First-principles data

Q: What does RPA@r2SCAN give for wurtzite MgSe?
A: The energy relative to the NiAs type structure is -6.83 meV/atom.